Simulation summary

formula; space group; system; functional; result
KAuS; Cmcm; electrons; r²SCAN + SOC; "highest power factor over relaxation time (300 K) 4.6 ×10¹⁰ W/(m K² s); highest power factor over relaxation time (600 K) 17 ×10¹⁰ W/(m K² s); highest power factor over relaxation time (900 K) 38 ×10¹⁰ W/(m K² s)"
La4O4Se3; Amm2; at 300 K; r²SCAN; "frequency below which heat is carried in 100 nm grains (50%) 67 cm-1; frequency below which heat is carried in 100 nm grains (90%) 316 cm-1"